Simulation summary

LAK gives Fr3Bi (I4/mmm) a density of states within about 0.4 eV of the Fermi level of 0.681 states/eV per atom. r2SCAN+SOC predicts that MgTi$_2$Pd$_4$Zn (R$\bar{3}$m) has a density of states within about 0.4 eV of the Fermi level of 0.771 states/eV per atom. HSEsol gives Sr$_2$Mo$_{12}$PS$_{15}$ (R3) a density of states within about 0.4 eV of the Fermi level of 0.353 states/eV per atom. GGA-PBEsol gives La3Ni2N3P2 (I4/mmm) a density of states within about 0.4 eV of the Fermi level of 0.314 states/eV per atom. r²SCAN gives Ga$_5$PNAs$_2$Sb (Cm) a density of states within about 0.4 eV of the Fermi level of 0.050 states/eV per atom and an energy of mixing from Ga5N2As2Sb and Ga5P2As2Sb in the Cm structure of 0.872 meV/atom. r²SCAN gives Cu substituting for Co (site 3 of 4) in Ta3NbCo8 (P3m1) (1 in 24) a density of states within about 0.4 eV of the Fermi level of 1.140 states/eV per atom, a spin polarisation near the Fermi level of -14.14 % and a largest spin moment on one atom of 1.772 μB. r²SCAN gives a neutral missing Pt atom (v$_{Pt}$) (site 3 of 3) in SnPt$_3$SSe$_7$ (P3m1) (48-atom cell) a density of states within about 0.4 eV of the Fermi level of 0.273 states/eV per atom. HSE12s predicts that Ti$_3$Ge (Cmcm) has a density of states within about 0.4 eV of the Fermi level of 0.570 states/eV per atom. HISS gives a neutral O interstitial defect (O$_{i}$) in Fe$_7$Pt$_3$Ni$_2$ (P2/m) (24-atom cell) a density of states within about 0.4 eV of the Fermi level of 0.295 states/eV per atom, a spin polarisation near the Fermi level of -44.96 %, a net spin moment of the cell of 49.75 μB and a largest spin moment on one atom of 3.406 μB. HSEsol predicts that a neutral missing Pd atom (v$_{Pd}$) (next to 11 Au and 1 Pd) in Pd$_3$Au$_8$ (C2/m) (33-atom cell) has a density of states within about 0.4 eV of the Fermi level of 0.239 states/eV per atom. rev-vdW-DF2 gives Hf$_3$Ta$_4$NbC$_8$ (P2/m) a density of states within about 0.4 eV of the Fermi level of 0.276 states/eV per atom. r²SCAN gives a Fe-for-Co substitution (Fe$_{Co}$) (next to 5 Co, 2 Nb and 6 Ti) in Ti$_5$NbCo$_6$ (C2/m) (1 in 12) a density of states within about 0.4 eV of the Fermi level of 0.839 states/eV per atom. GGA-PBEsol gives a neutral missing C atom (v$_{C}$) (site 1 of 3) in ZrTi$_3$C$_3$N (R3m) (32-atom cell) a density of states within about 0.4 eV of the Fermi level of 0.259 states/eV per atom. HSEsol gives a neutral Au-on-Ge antisite (site 1 of 3) in Ca2AuCu3Ge4 (P-4m2) (30-atom cell) a density of states within about 0.4 eV of the Fermi level of 0.321 states/eV per atom. r²SCAN gives Ru2IrCo2 (Cm) a density of states within about 0.4 eV of the Fermi level of 1.123 states/eV per atom, a spin polarisation near the Fermi level of -18.79 % and a largest spin moment on one atom of 1.872 μB. GGA-PBEsol gives MnBi$_2$FeO$_6$ (R$\bar{3}$) a density of states within about 0.4 eV of the Fermi level of 0.372 states/eV per atom, a spin polarisation near the Fermi level of -92.90 % and a largest spin moment on one atom of 3.495 μB. HSE12 gives Ag substituting for Zn in Y2ZnAl (Fm-3m) (1 in 8) a density of states within about 0.4 eV of the Fermi level of 0.437 states/eV per atom. r²SCAN predicts that Mn$_2$FeNi (I$\bar{4}$m2) has a density of states within about 0.4 eV of the Fermi level of 0.864 states/eV per atom and a spin polarisation near the Fermi level of -59.06 %. LDA predicts that S substituting for N in Zr3InN2 (P63/mmc) (1 in 12) has a density of states within about 0.4 eV of the Fermi level of 0.454 states/eV per atom. BEEF-vdW gives a neutral missing Sn atom (v$_{Sn}$) in Zr$_6$Sn$_2$O (P4/mnc) (36-atom cell) a density of states within about 0.4 eV of the Fermi level of 0.835 states/eV per atom. r²SCAN gives a Pd-for-Rh substitution (Pd$_{Rh}$) in CaMg$_8$Rh$_4$ (I4/mmm) (25% Pd) (remark: doubtful: the average over energy may be far from the value at the Fermi level itself, and can even change the other way) a density of states within about 0.4 eV of the Fermi level of 0.428 states/eV per atom. r2SCAN+rVV10 gives an Y-for-Zr substitution (Y$_{Zr}$) in ZrNi$_2$Si$_2$ (I4/mmm) (1 in 5) a density of states within about 0.4 eV of the Fermi level of 0.576 states/eV per atom. vdW-DF2 gives Ba$_3$SrNi$_2$Bi$_2$O$_{12}$ (P$\bar{4}$m2) a density of states within about 0.4 eV of the Fermi level of 0.407 states/eV per atom. r2SCAN+D3(BJ) predicts that a P-for-S substitution (P$_{S}$) (site 6 of 6) in TaSn$_4$S$_6$Se$_4$ (P3m1) (1 in 18) has a density of states within about 0.4 eV of the Fermi level of 0.291 states/eV per atom. r²SCAN predicts that Sc3Rh (Pnma) has a density of states within about 0.4 eV of the Fermi level of 0.938 states/eV per atom. GGA-PBEsol gives a neutral W-on-Cr antisite in Ta4WCr (P4/mmm) (24-atom cell) a density of states within about 0.4 eV of the Fermi level of 0.998 states/eV per atom. HSE06 gives Mn substituting for Pd in HfPdCuIn (F-43m) (1 in 8) a density of states within about 0.4 eV of the Fermi level of 0.293 states/eV per atom, a spin polarisation near the Fermi level of -15.98 %, a net spin moment of the cell of 4.538 μB and a largest spin moment on one atom of 4.327 μB. SG4 gives Cd substituting for Si in Ni3Si (Pm-3m) (1 in 8) a density of states within about 0.4 eV of the Fermi level of 0.821 states/eV per atom. r2SCAN+D3(BJ) predicts that Nb substituting for Pt (next to 3 Se and 3 Te) in Pt5Se6Te4 (P-3m1) (1 in 20) has a density of states within about 0.4 eV of the Fermi level of 0.347 states/eV per atom. HSE06 predicts that Y$_3$Rh$_2$AgIn$_3$ (P$\bar{6}$2m) has a density of states within about 0.4 eV of the Fermi level of 0.476 states/eV per atom. optPBE-vdW predicts that In substituting for Mn in B2 MnPd (Pm-3m) (1 in 16) has a density of states within about 0.4 eV of the Fermi level of 0.646 states/eV per atom, a spin polarisation near the Fermi level of -4.87 %, a net spin moment of the cell of 4.046 μB and a largest spin moment on one atom of 3.786 μB. TASK predicts that a neutral H interstitial defect (H$_{i}$) in ZrCo$_3$Si$_2$ (C2/m) (36-atom cell) has a density of states within about 0.4 eV of the Fermi level of 0.577 states/eV per atom.